{"formula": "gamma-lithium aluminium oxide", "case": "neutral oxygen vacancy defect, pure-element reservoirs, 32-atom supercell", "xc": "DFT-r2SCAN", "remark": "doubtful: it includes the strain energy of another functional's geometry", "formation energy E_f [eV]": 6.86}
{"formula": "CdI2-type iron diiodide", "case": "2D slab, 2L", "xc": "DFT-PBEsol", "density of states N(E) averaged over approximately EF ± 0.2 eV [states/eV per atom]": 1.448, "near-EF spin polarization [%]": -100, "highest spin moment of any atom [Bohr magnetons]": 3.279}
{"formula": "Ba3Pb2Ge7", "sg": "C2/m, no. 12", "xc": "DFT-PBE", "remark": "doubtful: the cell and its end members may not have kept one structure", "ΔH_mix relative to BaPb3 (R-3m) and BaGe3 (R-3m) [meV atom⁻¹]": 68.98}
{"formula": "Sr2PdO3 (001)", "sg": "Immm, no. 71", "case": "film 19.1 angstroms in thickness", "xc": "DFT-PBE", "electron affinity [eV]": 2.54}
{"formula": "Ga4PAs2Sb (010)", "sg": "Cm, no. 8", "case": "film 8.2 angstroms in thickness", "xc": "DFT-PBE", "calculated minimum vertical band gap [eV]": 1.164}
{"formula": "VCoSb", "sg": "F-43m", "case": "Ta substituting for V, 1 in 8", "xc": "DFT-PBEsol", "remark": "doubtful", "density of states N(E) averaged over approximately EF ± 0.4 eV [states/eV per atom]": 0.952, "near-EF spin polarization [%]": 83.47}
{"formula": "ZnHgSSe (11-20)", "sg": "R3m, no. 160", "case": "film 8.1 angstroms in thickness", "xc": "MACE-MPA-0+D3(BJ) (machine-learned potential)", "surface energy γ [J/m2]": 0.44}
{"formula": "TiO2", "sg": "Imma", "case": "N substituting for O (site 1 of 2), under +3% of biaxial strain in the (100) plane, 12.5% N", "xc": "WC", "net magnetic moment of the simulation cell (spin only) [Bohr magnetons]": 1, "highest spin moment of any atom [Bohr magnetons]": 0.481}